Simulation summary

LAK on r2SCAN geometries run on non-crystalline Ga-Zn oxide of metal composition Ga:Zn = 1:1, O atom (bonded to 2 Ga and 1 Zn; 2.77 Å from the defect) at interstitial H (charge -1; as H on metal; nearest metals Zn at 1.7 Å, Zn at 1.7 Å, Ga at 2.6 Å, Ga at 3.0 Å and Zn at 3.4 Å) (remark: such values missed their lab check; a learned potential made the glass; the structure isn't a minimum in HSE06; usually not the lowest form at this charge) finished: quadrupole coupling C_Q of ¹⁷O = 4.81 MHz
LAK on r2SCAN geometries run on amorphous In-Ga oxide (In:Ga = 1:5), O atom (bonded to 3 In and 1 Ga; 3.49 Å from the defect) at an O vacancy holding one H (charge -1; as H on metal; the missing O was bonded to 1 In and 2 Ga; nearest metals Ga at 1.7 Å, In at 1.9 Å, Ga at 2.1 Å, Ga at 3.1 Å and Ga at 3.6 Å) (remark: such values missed their lab check; a learned potential made the glass; metals trap two of the electrons, and in HSE06 such forms are almost never as stable as charge +1) finished: quadrupole coupling C_Q of ¹⁷O = 2.38 MHz
DFT (r2SCAN) run on amorphous In-Ga-Zn-O (In:Ga:Zn = 2:3:1), O atom (bonded to 3 In and 1 Zn; 3.41 Å from the defect) at an O vacancy with one H 2.0 Å away (charge -1; as H on metal; the missing O was bonded to 1 In and 2 Ga; the metals nearest to the vacant site are In at 1.5 Å, Ga at 2.0 Å, Ga at 2.6 Å, Zn at 3.3 Å and Ga at 3.4 Å) (remark: such values missed their lab check; a learned potential made the glass; it may ionize in a larger cell; metals trap two of the electrons, and in HSE06 such forms are almost never as stable as charge +1) finished: quadrupole coupling C_Q of ¹⁷O = 2.24 MHz, field-gradient asymmetry η = 0.34